First-principles data

According to r2SCAN meta-GGA, MgSO4 (Pnma) (at 600 K) has a grain-interior phonon thermal conductivity parallel to a at 100 nm grain size of 2.2 W/(m K), a κ_L ∥ b (within one 100 nm grain) of 2.6 W/(m K) and a c-axis lattice thermal conductivity of a single 100 nm grain of 2.4 W/(m K).